Calculated properties

| crystal | case | theory | remark | Hf 4f7/2 BE (vs. E_vac of the adsorbate-free surface, one-point calibration to experiment) [eV] |
|---|---|---|---|---|
| hydroxylated monoclinic HfO2(-111), with 2.3 terminal OH and 2.3 bridging OH per nm² | surface Hf atom (bonded to 6 O, and to O of the adsorbate; 1.9 Å below the adsorbate-free surface's top heavy atom; one of 2 alike) beside the adsorbed product of the step Cr(CO)6 → Cr(CO)5* + CO, coverage 0.76 per nm² | r2SCAN ΔSCF on r2SCAN+rVV10 geometries | its lab check passed, but had no case like this; its calibration, in a metal, may not carry over; the product may have lower forms; less sure, as electrons probably drifted into a level that the hole pulls down; less sure for a transition metal in a compound | 21.48 |